First-principles data

## Tl$_{4}$Cu$_{3}$F$_{12}$ (R$\bar{3}$, rhombohedral)
DFT (r2SCAN) results
maximum local moment m$_{max}$: 0.72 Bohr magnetons
J$_{s}$: 0.00 T
energy gain of the FM state over the most stable alternative spin configuration: -9 meV per magnetic atom